Computed values

Q: What does DFT (LDA) give for Y3PdZn2 [P4/mmm] (uniaxially strained by -2.4% along [001])?
A: The electronic DOS in a window of about ±0.2 eV centered on the Fermi energy is 0.677 states/eV per atom.

Task: estimate the DFT-r2SCAN result for NbAu6Ag [C2/m] (uniaxially strained by -1.2% along [001]).
Answer: electronic DOS in a window of about ±0.2 eV centered on the Fermi energy 0.425 states/eV per atom, strain energy 0.556 meV per atom and tension-positive uniaxial stress -0.801 GPa

Task: estimate the DFT (LDA) result for SrMoS3 [Pm-3m] (at p = 4.5 GPa).
Answer: electronic DOS in a window of about ±0.2 eV centered on the Fermi energy 0.464 states/eV per atom

Q: What does DFT-r2SCAN give for Ta3NbW2Ag2 [Pmm2]?
A: The electronic DOS in a window of about ±0.2 eV centered on the Fermi energy is 0.828 states/eV per atom.

Task: estimate the SG4 result for ZrWSe4 [P2/m].
Answer: electronic DOS in a window of about ±0.2 eV centered on the Fermi energy 0.547 states/eV per atom

Task: estimate the r2SCAN+SOC result for TiPdGe [P-62m] (+0.8% uniaxial strain along [0001]).
Answer: electronic DOS in a window of about ±0.2 eV centered on the Fermi energy 0.505 states/eV per atom, strain energy 0.469 meV per atom and tension-positive uniaxial stress 0.880 GPa

Task: estimate the v2-sregTM result for Y5P4Sb [R-3m].
Answer: electronic DOS in a window of about ±0.2 eV centered on the Fermi energy 0.150 states/eV per atom

Task: estimate the SCAN+rVV10 result for Co3Pt5 [P4/mmm].
Answer: electronic DOS in a window of about ±0.2 eV centered on the Fermi energy 0.670 states/eV per atom, spin polarization around the Fermi energy -48.93 % and maximum spin magnetic moment on a single atom 2.215 μB

Q: What does r2SCAN+SOC give for TaPtGe [P21/m]?
A: The electronic DOS in a window of about ±0.2 eV centered on the Fermi energy is 0.357 states/eV per atom.

Q: What does DFT-r2SCAN give for ScCuGa2 [Cmcm]?
A: The electronic DOS in a window of about ±0.2 eV centered on the Fermi energy is 0.391 states/eV per atom, the Hill shear modulus is 62.55 GPa, the polycrystalline Young's modulus (Hill) is 156.5 GPa, the Poisson's ratio (Voigt–Reuss–Hill average) is 0.251, the longitudinal sound velocity v_l (polycrystalline) is 5.383 km s⁻¹ and the polycrystalline shear wave velocity is 3.105 km s⁻¹.

Task: estimate the DFT-PBEsol result for SrPd3Li2 [P6/mmm].
Answer: electronic DOS in a window of about ±0.2 eV centered on the Fermi energy 0.283 states/eV per atom

Q: What does rVV10 give for VHf2SeS5 [Cm] (at p = 2 GPa)?
A: The electronic DOS in a window of about ±0.2 eV centered on the Fermi energy is 0.474 states/eV per atom, the spin polarization around the Fermi energy is 93.12 % and the maximum spin magnetic moment on a single atom is 1.108 μB.

Task: estimate the DFT-PBEsol result for ScHf2VC4 [P2/m].
Answer: electronic DOS in a window of about ±0.2 eV centered on the Fermi energy 0.196 states/eV per atom

Q: What does DFT-HSE06 give for Ti2ZnN [P63/mmc]?
A: The electronic DOS in a window of about ±0.2 eV centered on the Fermi energy is 0.332 states/eV per atom, the Hill shear modulus is 111.7 GPa, the polycrystalline Young's modulus (Hill) is 270.2 GPa, the stiffness matrix element C11 is 341.0 GPa, the stiffness matrix element C12 is 88.93 GPa and the stiffness matrix element C13 is 64.70 GPa.

Q: What does DFT-r2SCAN give for PtHg5 [P-62m] (remark: doubtful: it relaxed to a cell whose proportions differ from the given one's by over 8%)?
A: The electronic DOS in a window of about ±0.2 eV centered on the Fermi energy is 0.360 states/eV per atom.

Q: What does vdW-DF2 give for Na2CuSbS4 [Amm2] (under biaxial strain of +1.5% in the (001) plane) (remark: doubtful)?
A: The electronic DOS in a window of about ±0.2 eV centered on the Fermi energy is 0.711 states/eV per atom.

Q: What does DFT-PBEsol give for NbAg3 [Pm-3m]?
A: The electronic DOS in a window of about ±0.2 eV centered on the Fermi energy is 2.146 states/eV per atom and the average v_F is 1.849 10⁵ m/s.

Q: What does SOGGA give for Y5NiSe4 [I4/m] (under biaxial strain of +0.8% in the (001) plane)?
A: The electronic DOS in a window of about ±0.2 eV centered on the Fermi energy is 0.714 states/eV per atom.

Q: What does OFR2 give for HfNbSnS6 [Cm]?
A: The electronic DOS in a window of about ±0.2 eV centered on the Fermi energy is 0.290 states/eV per atom.

Task: estimate the r2SCAN+rVV10 result for Zr3Mo5 [Im-3m].
Answer: electronic DOS in a window of about ±0.2 eV centered on the Fermi energy 1.234 states/eV per atom

Q: What does DFT-r2SCAN give for Zr4SnC2Sb [P-6m2] (at 3 GPa)?
A: The electronic DOS in a window of about ±0.2 eV centered on the Fermi energy is 0.460 states/eV per atom.

Task: estimate the DFT (LDA) result for YTi2N3 [I4/mmm] (+2% biaxial strain in the (001) plane) (remark: doubtful: the average over energy may be far from the value at the Fermi level itself, and can even change the other way).
Answer: electronic DOS in a window of about ±0.2 eV centered on the Fermi energy 0.425 states/eV per atom

Task: estimate the GAM result for Y5ScGa2O2 [Amm2] (sheared by +1.5% between the [010] and [100] axes).
Answer: electronic DOS in a window of about ±0.2 eV centered on the Fermi energy 0.776 states/eV per atom

Q: What does DFT-r2SCAN give for CoIn2 [Fm-3m] (on the lattice of PdIn2)?
A: The electronic DOS in a window of about ±0.2 eV centered on the Fermi energy is 0.527 states/eV per atom, the average v_F is 7.075 10⁵ m/s, the spin polarization around the Fermi energy is -34.16 % and the maximum spin magnetic moment on a single atom is 1.841 μB.

Task: estimate the r2SCAN+D3(BJ) result for PbP [P-3m1].
Answer: electronic DOS in a window of about ±0.2 eV centered on the Fermi energy 0.563 states/eV per atom and average v_F 7.671 10⁵ m/s

Task: estimate the DFT (LDA) result for Pd7PbAs2 [I4/mmm] (remark: doubtful).
Answer: electronic DOS in a window of about ±0.2 eV centered on the Fermi energy 0.426 states/eV per atom

Task: estimate the DFT-PBEsol result for MgLa3Ru [Pm-3m] (+1% biaxial strain in the (001) plane).
Answer: electronic DOS in a window of about ±0.2 eV centered on the Fermi energy 0.948 states/eV per atom, strain energy 1.785 meV per atom and avg. in-plane stress (+ = tension) 0.887 GPa

Q: What does vdW-DF-C09 give for V3MoCo3Al [P-6m2] (using the Ti3MoCo3Al cell parameters)?
A: The electronic DOS in a window of about ±0.2 eV centered on the Fermi energy is 1.284 states/eV per atom.

Q: What does DFT-HSE06 give for Fe4C3O [R-3m] (remark: doubtful: the cell isn't fully relaxed)?
A: The electronic DOS in a window of about ±0.2 eV centered on the Fermi energy is 0.406 states/eV per atom, the spin polarization around the Fermi energy is -29.91 % and the maximum spin magnetic moment on a single atom is 3.712 μB.

Task: estimate the HSE12s result for ScAgZn2 [Fm-3m].
Answer: electronic DOS in a window of about ±0.2 eV centered on the Fermi energy 0.298 states/eV per atom and average v_F 7.313 10⁵ m/s

Task: estimate the vdW-DF-cx result for RuRh2Al3 [P4/mmm].
Answer: electronic DOS in a window of about ±0.2 eV centered on the Fermi energy 0.271 states/eV per atom

Q: What does SCAN+rVV10 give for Bi2S2Te [I4/mmm]?
A: The electronic DOS in a window of about ±0.2 eV centered on the Fermi energy is 0.338 states/eV per atom.